melt-quenched amorphous InGaZnO₄ (quench rate 3 K/ps), O atom (bonded to 2 In and 1 Zn; 1.74 Å from the defect) at interstitial H (charge +1; as a hydroxyl; nearest metals Zn at 2.4 Å, Zn at 2.5 Å, In at 2.6 Å, Ga at 2.9 Å and In at 3.0 Å) by DFT-r2SCAN (remark: such values missed their lab check; a learned potential made the glass; includes a lasting rearrangement of the glass) -> ¹⁷O NMR quadrupolar coupling parameter C_Q 4.43 MHz, quadrupole asymmetry parameter η 0.23